First-principles data

Boltzmann equation in the hybrid HSE06, with Sb's mass set to 24.3 gives wurtzite-derived Mg2SbN3 [Cmc21, No. 36] (temperature: 300, grain: 50, mass of: Sb, mass: 24.3) a HSE06 mean phonon thermal conductivity κ_ph from the Boltzmann transport equation for 50 nm grains at 300 K with the mass of one atomic species altered of 21.25 W m⁻¹ K⁻¹.